DFT-r2SCAN gives a (001)-oriented MnP-type NiSi surface ending in a layer of Si and carrying one C adatom per simulation cell (termination with the outermost layer 0.59 Å above the (Ni) layer beneath it, 103 Å² surface supercell) (remark: the bare face reconstructs in this cell) a mean length of the Ni–C bonds joining the added atoms to the substrate of 2.06 Å and a mean length of the Si–C bonds joining the added atoms to the substrate of 1.77 Å.